First-principles data

Formula & Symmetry & Functional & Result \\
\hline
GdCoOs & Imma & DFT (r2SCAN) & net spin moment 1.9 Bohr magnetons per atom \\
Fe$_2$Ge & Pnma & DFT (r2SCAN) & average partial charge on iron by Bader partitioning 0.17 e; average partial charge on germanium by Bader partitioning -0.34 e \\